A (100) slab of MgY4In3 (about 10 Å thick ({110} on the underlying cubic axes), with Ga for the outermost In) was studied in PBEsol, where its mean distance to the nearest neighbour equals 3.129 Å, its height between the outermost atoms equals 8.190 Å and its distance from a replaced site to the nearest atom of the rest of the film equals 3.048 Å.
The (100) surface of Ta7Mo in I4/mmm (6.9 Å film) was studied in r2SCAN, where its mean distance to the nearest neighbour equals 2.769 Å, its distance between the film's outermost nuclei equals 4.635 Å and its shortest distance between two atoms equals 2.743 Å.
Within HSE06, the (100) surface of In4AlP4As in I-4m2 (6.2 Å film) is found to have a calculated band gap of 0.88 eV.
La4NiPdN4 in Cmmm was studied in PET-OMat-S (machine-learned potential), where its transverse speed of sound in a polycrystal equals 2.502 km/s and its elastic Debye temperature equals 320.5 K.
The (110) surface of MgHgTe2 in I-42d (13.7 Å film) was studied in HISS (remark: doubtful: it includes the strain energy of another functional's geometry), where its surface energy equals 0.26 J/m2.
Within r2SCAN, phosphorus at the antimony position (P(Sb)) (site 1 of 5) in InGa5AsSb5 in P3m1 (1 in 20) is found to have a lattice constant a of 4.316 Å, a lattice constant c of 21.17 Å, a mean distance from the doped site to its 4 nearest neighbours of 2.460 Å and a change in volume per atom of -1.408 %.
Mg2Hg2ZnS5 in Cm was studied in r2SCAN50, where its calculated widest gap near the Fermi level equals 4.758 eV and its calculated gap between filled and empty levels equals 4.758 eV.
Within MACE-MPA-0 (machine-learned potential), the (10-11) surface of Cu3Si2 in R-3m (9.3 Å film) is found to have a surface energy of 1.00 J/m2.
Within SCAN, Al2GaB3N6 in P31m (remark: doubtful: it includes the strain energy of another functional's geometry) is found to have an energy of mixing from AlBN2 and GaBN2 in the P3m1 structure of -1.060 meV/atom.
Within r2SCAN, a neutral missing gallium atom (V(Ga)) (site 3 of 3) in MgLa2Au3Ga4 in P-4m2 (30-atom cell, from the pure elements) is found to have a formation energy of 1.40 eV.
Within PBEsol, LiMgCu12Al2 in Imm2 is found to have a density of states within about 0.4 eV of the Fermi level of 0.277 states/eV per atom and an energy of mixing from MgCu6Al and LiCu6Al in the P-6m2 structure of 0.250 meV/atom.
A neutral Ru-on-Ti antisite (site 1 of 3) in Ti5TaRu6 in Immm (24-atom cell, from the pure elements) was studied in PET-OMAD-S (machine-learned potential), where its formation energy equals 2.30 eV.
Within PBEsol, chromium at the germanium position (Cr(Ge)) in CuAl2-type FeGe2 (1 in 16) is found to have a lattice constant a of 5.805 Å, a lattice constant c of 4.860 Å, a mean distance from the doped site to its 15 nearest neighbours of 2.823 Å and a change in volume per atom of -0.437 %.
Mg6SSe5 in C2/m was studied in GLLB-SC (remark: doubtful), where its electron effective mass equals 0.34 m_e.
Within PBEsol, a neutral missing copper atom (V(Cu)) (6-fold site) in YCu6Ge2 in P4/mmm (36-atom cell) is found to have a density of states within about 0.4 eV of the Fermi level of 0.335 states/eV per atom.
A (10-10) slab of Fe3Ga (about 13 Å thick) was studied in PBEsol, where its magnetic moment equals 1.55 μB/atom.
Within rSCAN, Y2Ga4ScAlN8 in Amm2 (remark: doubtful) is found to have a hole mass (harmonic mean over directions) of 2.119 m_e.
Within rev-vdW-DF2, HfZrI3BrCl2 in P1 is found to have a formation energy of -1.52 eV/atom.
Within PBEsol, a (100) slab of CoAu2Zn5 (about 8 Å thick (on the ordered crystal's own axes)) is found to have a density of states within about 0.2 eV of the Fermi level of 0.369 states/eV per atom.
Within r2SCAN+SOC, Rh3BSn in P4/mbm is found to have a density of states within about 0.2 eV of the Fermi level of 0.306 states/eV per atom.
PbSnSe2 in P2/m was studied in HSE06, where its calculated gap between filled and empty levels equals 0.045 eV.
Sr2IrCoSi2 in P-4m2 was studied in r2SCAN, where its lattice constant a equals 3.996 Å and its lattice constant c equals 8.976 Å.
Within r2SCAN, the (100) surface of V8N in P42/mnm (12.9 Å film) is found to have a surface energy of 2.94 J/m2.
Within HSE06, the (10-11) surface of Mg2Hf2Pt3 in R-3m (11.7 Å film) is found to have a calculated band gap of 0.00 eV.